Calculated properties

Within r²SCAN, a Ga atom (bonded to 4 O; 3.85 Å from the defect) at interstitial H (charge -1; as H on metal; nearest metals Zn at 1.8 Å, Zn at 2.0 Å, Ga at 2.0 Å, Ga at 2.8 Å and Zn at 3.1 Å) in a-InGaZnO₄ (cooling rate 3 K/ps) (remark: not checked against measurements; a learned potential made the glass; usually not the lowest form at this charge; without the cell's charged background, about 0.2 eV higher per unit of positive charge; with the core hole its sign may differ) is found to have an initial-state Ga 1s binding-energy shift (relative to its element's mean in the defect-free film) of -0.10 eV and an initial-state Ga 1s binding-energy shift (relative to the same atom without the defect) of -0.26 eV.